DFT results

With DFT-HSE06, we obtain for Cs3HgCd2P3 (Pmmn) a calculated band gap Eg of 0.65 eV.

With DFT-HSE06, we obtain for HgCdF4 (I41/amd) a ΔEf of -1.90 eV per atom.

Calculations on HgAl2Te4 (I-4) with DFT-HSE06 yield a calculated direct gap Eg^dir of 1.96 eV.

With DFT-PBE, we obtain for RbCuS (Cmcm) a V/N of 35.2 Å3/atom.

Calculations on cesium monouranate (I4/mmm) with r2SCAN+U yield a ΔEf of -2.81 eV per atom. When it is measured, the formation enthalpy is -1928 kJ/mol (298.15 K).

Calculations on MgGaOBr2F (P-1) with r2SCAN+rVV10 yield a ΔEf of -2.00 eV per atom.

Calculations on Hg3PtO2Br2 (C2/c) with r2SCAN+D4 yield a ΔEf of -0.40 eV per atom.

Calculations on Gd7Lu2O3N7 (R3m) with the learned potential PET-OMATPES, at its own relaxed structure and not DFT's yield a mean atomic volume of the MLFF-optimized structure of 14.83 Å3/atom, a ML-potential energy of formation for structures optimised with the same potential of -2.312 eV per atom and a ΔE_MLIP vs. competing phases (all phases MLIP-relaxed) of 78 meV/atom.